Computed values

At the Boltzmann equation in the hybrid HSE06 level, stannite CdCu2SiTe4 (I-42m, no. 121) shows a share of the lattice thermal conductivity that is tunnelling between modes at 300 K by the Boltzmann equation in HSE06 of 1.66 %, a ratio of the best direction's lattice thermal conductivity to the worst's at 300 K by the Boltzmann equation in HSE06 of 1.30, a lattice thermal conductivity in its worst direction at 300 K by the Boltzmann equation in HSE06 of 3.83 W/(m K), a mean width of the phonons, as a share of their frequency, at 300 K by the Boltzmann equation in HSE06 of 1.49 % and a mean lattice thermal conductivity in HSE06 at 300 K of 4.6 W/(m K).

At the G₀W₀@r2SCAN level, D022 Ga3Ta shows a lifetime of electrons at 2 eV by G0W0 of 10.9 fs, an inelastic mean free path of electrons at 2 eV by G0W0 of 5.6 nm, an inelastic mean free path of electrons at 5 eV by G0W0 of 1.8 nm, a lifetime of holes at 2 eV by G0W0 of 13.9 fs and an inelastic mean free path of holes at 2 eV by G0W0 of 8.3 nm.

According to r2SCAN, the actinium mercury oxide AcHg2O (P4/nmm, no. 129) has a volume of 23.9 Å³ per atom.

According to r2SCAN, the Ca-Y-Pd-Al compound CaY2Pd3Al3 (Amm2, no. 38) has a phonon-limited resistivity at 300 K along the best direction in r2SCAN, with any correction for spin-orbit coupling of 22.31 μΩ cm.

According to r2SCAN, the Y-Pt-Zn compound YPt2Zn4 (P42/mnm, no. 136) has a bulk modulus of 122 GPa.

At the r2SCAN level, InRuO4 (P2/c) shows a density of 6.65 g/cm³, an energy above competing phases of -2 meV/atom and a cohesive energy of 4.72 eV/atom.

At the r2SCAN+rVV10 level, Ag2GaTe3 (Imm2) shows a density of 6.15 g/cm³, an energy above competing phases of 52 meV/atom, a cohesive energy of 2.98 eV/atom and a states at Fermi level of 0.52 per eV per atom.

At the r2SCAN level, the (201) facet of titanium niobium carbide Ti2Nb2C3 (C2/m, no. 12) shows a surface energy of 2.66 J/m².

According to phonons at Γ and the response to a field (r2SCAN+rVV10), Mg3Te2Se (Cc, no. 9) has a static permittivity, as AMSET was given it of 7.1 and a polar phonon's effective energy of 38 meV.

According to r2SCAN, the calcium ytterbium oxide Ca2YbO3 (P-3m1, no. 164) has a volume of 13.8 Å³ per atom.

According to r2SCAN+rVV10, SnZrSrBaO6 (F-43m, no. 216) has a density of 6.29 g/cm³, an energy above competing phases of 21 meV/atom and a cohesive energy of 6.18 eV/atom.

At the AMSET without the carriers' screening of phonons (r2SCAN's bands fitted to HSE06's, with spin-orbit coupling) level, ecandrewsite (TiZnO3) shows a share of polar phonons in the pure crystal's scattering of electrons at 900 K of 96 %, a ratio of the best axis's peak power factor with electrons at 900 K by AMSET to the worst axis's at that doping of 2.2, a peak power factor with electrons at 900 K by AMSET along the best axis of 5.1 μW/(cm K²), a conductivity with 10¹⁹ electrons per cm³ at 900 K by AMSET of 1 S/cm and a mobility with 10¹⁹ electrons per cm³ at 900 K by AMSET of 0.0 cm²/(V s).

According to Boltzmann equation in r2SCAN, Cu2B2Se3S (C2, no. 5) has a share of the lattice thermal conductivity that is tunnelling between modes at 300 K by the Boltzmann equation in r2SCAN of 2.00 %, a ratio of the best direction's lattice thermal conductivity to the worst's at 300 K by the Boltzmann equation in r2SCAN of 1.12, a lattice thermal conductivity in r2SCAN at 300 K in the worst direction of 6.70 W/(m K), a mean width of the phonons, as a share of their frequency, at 300 K by the Boltzmann equation in r2SCAN of 1.69 % and a mean lattice thermal conductivity at 300 K by the Boltzmann equation in r2SCAN of 7.03 W/(m K).

According to r2SCAN+U, the (210) facet of potassium thallium molybdenum fluoride KTl2MoF6 (Fm-3m, no. 225) (remark: perhaps lowered by a distortion) has a surface energy of 0.24 J/m².

According to derived from the Bethe-Salpeter equation (on r2SCAN's bands, from G0W0's gap), with any spin-orbit correction, spinel Co2ZnO4 has a photon energy of the first bright exciton, with its try's spin-orbit shift of 2.29 eV.

At the r2SCAN level, the rubidium silver vanadium sulfide Rb2AgVS4 (Fddd, no. 70) shows a magnetic moment of 0.00 μB per atom.

At the r2SCAN+rVV10 level, the aluminum tin oxide Al2Sn4O11 (P-1, no. 2) shows a magnetic moment of 0.00 μB per atom.

According to r2SCAN+rVV10, Zn2TeSe (P3m1, no. 156) has a lattice thermal conductivity along a at 300 K by the Boltzmann equation in r2SCAN of 11.68 W/(m K), a lattice thermal conductivity along b at 300 K by the Boltzmann equation in r2SCAN of 11.68 W/(m K), a lattice thermal conductivity along c at 300 K by the Boltzmann equation in r2SCAN of 10.64 W/(m K), a free path beyond which half of the heat is carried at 300 K by the Boltzmann equation in r2SCAN of 87.3 nm, a mean lattice thermal conductivity with one isotope of each element at 300 K by the Boltzmann equation in r2SCAN of 11.89 W/(m K) and a share of the heat-carrying phonons' scattering that is by four-phonon collisions at 300 K by the Boltzmann equation in r2SCAN of 18.1 %.

At the Meep, on r2SCAN level, CsCl-type CoTi shows a wire-grid extinction ratio at 365 nm of 41.2 dB and a wire-grid transmittance at 365 nm of 65 %.

At the r2SCAN level, the (102) facet of lanthanum silver selenide LaAgSe2 (P21/c, no. 14) shows a surface energy of 0.46 J/m².

At the HSE06 level, the cadmium zinc telluride Cd4ZnTe5 (I-4, no. 82) shows a calculated least direct gap of 1.61 eV, a calculated band gap with spin-orbit coupling of 1.30 eV, a density of 5.64 g/cm³ and an energy above competing phases of 4 meV/atom. As measured, Cd0.8Zn0.2Te (alloy, F-43m) has an optical gap of 1.57 eV (300 K, transmission cut-on energy, optical transmission).

At the rev-vdW-DF2 level, AuAsS (P21, no. 4) shows a volume of 22.3 Å³ per atom.

At the r2SCAN+U level, the copper vanadium oxide Cu5V2O10 (P-1, no. 2) (remark: the magnetic order is undecided) shows a largest atomic moment of 0.70 μB, a magnetisation of 0.00 T and a lead of parallel spins over the best other order of -19 meV per magnetic atom.

According to r2SCAN+U, with HSE06's ε∞, the lead nickel vanadium oxide PbNi2V2O8 (I41cd, no. 110) has a largest coupling of a longitudinal thickness vibration of 2.6 %, a largest longitudinal piezoelectric voltage coefficient of 33.5 mV m/N, a largest harvesting figure e31,f²/ε of 1.5 GPa and a largest coupling of a shear thickness vibration of 2.2 %.